Calculations on one Xe atom in organosilicate glass (SiCOH) with two methyl groups to three Si (modelled as Si27C18O45H54) (at one cell's lowest site, centred 2.63 Å from the nearest atom of the undisturbed glass, closest contact Xe to H 2.97 Å) with rev-vdW-DF2 on r²SCAN+rVV10 geometries (remark: not checked against measurements; the glass is a bond-switching model) yield an E(host + dissolved gas) − E(host) − E(free gas) of 0.01 eV.
Calculations on an N vacancy with added H near the interface of pseudomorphic Al0.25Ga0.75N on GaN(0001) (Ga-face GaN(0001)/Al0.25Ga0.75N, interface no. 1, 1.6 Å on the GaN side) with HSE06 (remark: one site in one model; a metastable level; the passivant doesn't stay bonded at the defect; its depth differs with its charge; this method missed its lab check) yield a Fermi level position above the GaN VBM where the stable charge state changes between +2 and +1 of 2.53 eV.
With HSE06 + transition-state theory with a kT/h prefactor, we obtain for a Si dangling bond (backed by two Si and one Ge, a model of the Pb1 centre) near the interface of SiO2/Si0.75Ge0.25(001) interface with the Si0.75Ge0.25 strained to Si (1.0 Å into the Si0.75Ge0.25 from interface 1, total charge 0, reaction: Si-H + HF → Si-F + H2) (remark: one path at one site in one model; the reactants have a lower arrangement; not checked against measurements) a common logarithm of the forward rate coefficient in s⁻¹, with zero-point correction, at 125 °C of -6.4 and a common logarithm of the forward rate coefficient in s⁻¹, with zero-point correction, at 400 °C of 1.7.
Calculations on the gas-phase ion-pair formation e⁻ + TaCl4(OiPr) → TaCl4⁻ + OiPr⁺ (rearranged) + e⁻ with r²SCAN-D4//ωB97X-D3(BJ) (remark: not checked against measurements; a ground state's spin is unsure) yield a thermochemical threshold E_th(0 K) of 8.15 eV.